First-principles data

According to r2SCAN+rVV10, the point defect Ga<sub>Sn</sub> (site 3 of 3) in Sn<sub>5</sub>SrTe<sub>6</sub> [C2/m, no. 12] (1/15 substitution) (remark: doubtful) has a substitution energy of 0.4 eV.
At the r2SCAN+rVV10 level, the point defect Mg<sub>Sn</sub> in SnCo<sub>2</sub>Mn [Fm-3m, no. 225] (1/8 substitution) shows a substitution energy of 1.3 eV.
At the rev-vdW-DF2 level, the point defect Ru<sub>Rh</sub> in RhCaGe<sub>2</sub> [C2/m, no. 12] (1/8 substitution) (remark: doubtful: it includes the strain energy of another functional's geometry) shows a substitution energy of 0.7 eV.
At the PBEsol level, Lu substituting for Ag in L12 Pt3Ag [Pm-3m] (1 in 8) (remark: doubtful) shows a substitution energy of -3.9 eV.